{"compound": "saddle point for the gas-phase Al(CH3)3 + SiHCl3 → Al(SiCl3)(CH3)2 + CH4 silylation reaction", "system": "singlet reaction channel", "method": "ωB97X-D3(BJ)", "r(H–C) for the bond being formed [Å]": 1.52, "Mayer bond order (MBO) of the H–C bond being formed": 0.31}
{"compound": "the transition state of the gas-phase reaction Hf(CH3O)(MeCp)2(CH3) + SiH3OH → Hf(OSiH3)(CH3O)(MeCp)(CH3) + MeCpH", "system": "singlet path; second reactant: a molecular model of a lone silanol, in its smallest model; surface modeled: silica; MeCpH: 1-methylcyclopentadiene", "method": "ωB97X-D3(BJ)", "r(H–C) for the bond being formed [Å]": 1.36, "Mayer bond order (MBO) of the H–C bond being formed": 0.51}
{"compound": "gas-phase adduct of In(CH3)3 with HCOOH preceding protonolysis to In(HCOO)(CH3)2 and CH4", "system": "in the singlet electronic state", "method": "ωB97X-D3(BJ)", "H–C separation for the bond created by the reaction [Å]": 2.04, "H-C Mayer bond order (bond formed by the reaction)": 0.10}
{"compound": "product complex of the gas-phase protolysis Mo(CH2CHCH2)Cp(CO)2 + HCl → Mo(CH2CHCH2)Cl(CO)2 + CpH", "system": "in the singlet electronic state", "method": "ωB97X-D3(BJ)", "H–C separation for the bond created by the reaction [Å]": 1.10, "H-C Mayer bond order (bond formed by the reaction)": 0.94}
{"compound": "the transition state of the gas-phase silylation Ir(CH2CHCH2)(CO)3 + SiH4 → Ir(SiH3)(CO)3 + CH3CHCH2", "system": "singlet path, step 2 of 2", "method": "ωB97X-D3(BJ)", "H–C separation for the bond created by the reaction [Å]": 1.47, "H-C Mayer bond order (bond formed by the reaction)": 0.45}
{"compound": "gas-phase adduct of Ga(CH3)3 with HCOOH preceding protonolysis to Ga(HCOO)(CH3)2 and CH4", "system": "in the singlet electronic state", "method": "ωB97X-D3(BJ)", "H–C separation for the bond created by the reaction [Å]": 2.05, "H-C Mayer bond order (bond formed by the reaction)": 0.10}
{"compound": "transition state of the gas-phase protolysis Rh(CH2CHCHCH2)Cp + N2H4 → Rh(CH2CHCHCH2)(NH2NH) + CpH", "system": "singlet reaction channel", "method": "ωB97X-D3(BJ)", "r(H–C) for the bond being formed [Å]": 1.35, "Mayer bond order (MBO) of the H–C bond being formed": 0.57}
{"compound": "product complex of the gas-phase reaction HfCp2Cl2 + SiF(OH)(OSiH3)2 → Hf(OSiF(OSiH3)2)CpCl2 + CpH", "system": "singlet; second reactant: a molecular model of a silanol beside a fluoride; surface modeled: silica", "method": "ωB97X-D3(BJ)", "H–C separation for the bond created by the reaction [Å]": 1.10, "H-C Mayer bond order (bond formed by the reaction)": 0.91}
{"compound": "the transition state of the gas-phase reaction Hf(CH3)2Cp2 + Si(OH)2(OSiH3)2 → Hf(OSi(OH)(OSiH3)2)(CH3)Cp2 + CH4", "system": "singlet path; second reactant: a molecular model of a geminal silanol; surface modeled: silica", "method": "ωB97X-D3(BJ)", "r(H–C) for the bond being formed [Å]": 1.55, "Mayer bond order (MBO) of the H–C bond being formed": 0.31}
{"compound": "gas-phase reaction CoCp2 + Si(NH2)4 → Co(NHSi(NH2)3)Cp + CpH", "system": "second reactant: a molecular model of an amino group; surface modeled: silicon nitride", "method": "ωB97X-D3(BJ)", "length of the newly formed H–C bond in the second product [Å]": 1.11, "Mayer bond order of the second product's new hydrogen–carbon bond": 0.92}
{"compound": "reactant complex of the gas-phase reaction HfCp2Cl2 + HOSiH2OSiH2OH → Hf(OSiH2OSiH2OH)CpCl2 + CpH", "system": "singlet; second reactant: a molecular model of a pair of neighbouring silanols; surface modeled: silica", "method": "ωB97X-D3(BJ)", "H–C separation for the bond created by the reaction [Å]": 3.19, "H-C Mayer bond order (bond formed by the reaction)": 0.00}
{"compound": "the transition state of the gas-phase protolysis Si(CH3)3(N(CH3)2) + HCOOH → Si(CH3)2(N(CH3)2)(OCHO) + CH4", "system": "singlet path", "method": "ωB97X-D3(BJ)", "r(H–C) for the bond being formed [Å]": 1.30, "Mayer bond order (MBO) of the H–C bond being formed": 0.51}
{"compound": "the transition state of the gas-phase silylation Ru(MeCp)2 + SiH4 → Ru(MeCp)(SiH3) + MeCpH", "system": "singlet path, step 1 of 2; MeCpH: 1-methylcyclopentadiene", "method": "ωB97X-D3(BJ)", "H–C separation for the bond created by the reaction [Å]": 2.87, "H-C Mayer bond order (bond formed by the reaction)": 0.00}
{"compound": "the reactant complex of the gas-phase reaction Hf(CH3O)3Cp + C6H5OH → Hf(OC6H5)(CH3O)3 + CpH", "system": "singlet; second reactant: a molecular model of a phenolic hydroxyl; surface modeled: an oxidised carbon mask, or a resist", "method": "ωB97X-D3(BJ)", "H–C separation for the bond created by the reaction [Å]": 4.26, "H-C Mayer bond order (bond formed by the reaction)": 0.00}